{"compound": "Sc4Rh2Pd3", "space_group": "P-3m1", "method": "r²SCAN", "R(450 nm) [%]": 37, "R(550 nm) [%]": 47, "R(633 nm) [%]": 52, "R(650 nm) [%]": 54}
{"compound": "FeRu2O6", "space_group": "P42/mnm", "method": "r²SCAN+U", "R(450 nm) [%]": 34, "R(550 nm) [%]": 37, "R(633 nm) [%]": 36, "R(650 nm) [%]": 36}
{"compound": "Cr2AlSi3", "space_group": "P4mm", "method": "r²SCAN", "R(450 nm) [%]": 46, "R(550 nm) [%]": 46, "R(633 nm) [%]": 44, "R(650 nm) [%]": 43}
{"compound": "InBi", "space_group": "P63/m", "method": "r²SCAN+rVV10", "R(450 nm) [%]": 76, "R(550 nm) [%]": 76, "R(633 nm) [%]": 73, "R(650 nm) [%]": 73}
{"compound": "Y3Cu2Si4", "space_group": "C2/m", "method": "r²SCAN", "R(450 nm) [%]": 41, "R(550 nm) [%]": 48, "R(633 nm) [%]": 48, "R(650 nm) [%]": 48}
{"compound": "Rb4LiCd3F12", "space_group": "Im-3m", "method": "r²SCAN", "R(450 nm) [%]": 1, "R(550 nm) [%]": 2, "R(633 nm) [%]": 2, "R(650 nm) [%]": 2}
{"compound": "Sc5Ni2Pd", "space_group": "I4/mcm", "method": "r²SCAN", "R(450 nm) [%]": 48, "R(550 nm) [%]": 50, "R(633 nm) [%]": 54, "R(650 nm) [%]": 54}
{"compound": "LaSc2NiIr2Sn3", "space_group": "Amm2", "method": "r²SCAN", "R(450 nm) [%]": 52, "R(550 nm) [%]": 51, "R(633 nm) [%]": 50, "R(650 nm) [%]": 51}
{"compound": "AuIn6Sn2", "space_group": "P-62m", "method": "r²SCAN", "R(450 nm) [%]": 82, "R(550 nm) [%]": 82, "R(633 nm) [%]": 81, "R(650 nm) [%]": 81}
{"compound": "Sc5Ru3", "space_group": "P4/mmm", "method": "r²SCAN", "R(450 nm) [%]": 41, "R(550 nm) [%]": 45, "R(633 nm) [%]": 51, "R(650 nm) [%]": 53}
{"compound": "Ti5VCo4", "space_group": "P4/mmm", "method": "r²SCAN", "R(450 nm) [%]": 54, "R(550 nm) [%]": 50, "R(633 nm) [%]": 49, "R(650 nm) [%]": 49}
{"compound": "Y7Ge3N2", "space_group": "Cmmm", "method": "r²SCAN", "R(450 nm) [%]": 42, "R(550 nm) [%]": 39, "R(633 nm) [%]": 40, "R(650 nm) [%]": 40}
{"compound": "SrAl3Ge3", "space_group": "R-3", "method": "r²SCAN", "R(450 nm) [%]": 41, "R(550 nm) [%]": 36, "R(633 nm) [%]": 29, "R(650 nm) [%]": 28}
{"compound": "MgTi6S12", "space_group": "C2/m", "method": "r²SCAN", "R(450 nm) [%]": 24, "R(550 nm) [%]": 36, "R(633 nm) [%]": 38, "R(650 nm) [%]": 37}
{"compound": "Y3Ir2PdAl3", "space_group": "P-62m", "method": "r²SCAN", "R(450 nm) [%]": 53, "R(550 nm) [%]": 48, "R(633 nm) [%]": 54, "R(650 nm) [%]": 56}
{"compound": "PrPdP", "space_group": "P63/mmc", "method": "r²SCAN", "R(450 nm) [%]": 34, "R(550 nm) [%]": 45, "R(633 nm) [%]": 48, "R(650 nm) [%]": 49}